Within HSE06, substitutional ruthenium on the germanium site in Ge4Se3S [P-1] (ordered alloy, 2i site coordinated by 1 S and 2 Se, mean distance 2.53 Å) (remark: a charge may not be stable) is found to have an emission width at 300 K (hole capture at charge -1) of 0.35 eV. Pd on Zn's site in Zn2SnO4 [P4122] (on the 4a site with 6 O neighbours at a mean 2.13 Å) was studied in DD-RSH-CAM, where its emission width at 300 K (hole capture at charge +1) equals 0.74 eV. Fe on Y's site in cubic Y2O3 [Ia-3] (on the 8a site with 6 O neighbours at a mean 2.28 Å) was studied in HSE06 (remark: this method missed its lab check on levels), where its emission width at 300 K (hole capture at charge -1) equals 0.69 eV. Within HSE06, substitutional cerium on the indium site in InAl7N8 [Cm] (chemically ordered alloy) (remark: not checked against measurements) is found to have an emission width at 300 K (hole capture at charge 0) of 0.61 eV. Pd on Ge's site in cristobalite-like GeSe2 [I-42d] was studied in HSE06, where its emission width at 300 K (hole capture at charge -2) equals 0.31 eV. Substitutional sodium on the aluminum site in Al7BN8 [Cm] (ordered compound, not a random alloy, Wyckoff site 4b, 4 × N at d_avg = 1.90 Å) was studied in HSE06 (remark: a lower state may be missing), where its emission width at 300 K (electron capture at charge -1) equals 0.63 eV. Within HSE06, substitutional vanadium on the indium site in InAl3P4 [P-43m] (chemically ordered alloy) (remark: this method missed its lab check on levels) is found to have an emission width at 300 K (hole capture at charge -1) of 0.26 eV. Within HSE06, substitutional selenium on the fluorine site in α-AlF3 (remark: not checked against measurements) is found to have an emission width at 300 K (hole capture at charge -1) of 0.81 eV.